DFT results

With RPBE//rev-vdW-DF2, we obtain for the reaction Al(CH3CH(CH2)CH3)2(Me-amd)* → Al(CH3CH(CH2)CH3)(Me-amd)* + CH3CH(CH2)CH3* on Al-terminated θ-CuAl2(001) (Me-amd: N,N'-dimethylacetamidinate) an energy of the transition state relative to the gas-phase reactant of 0.99 eV.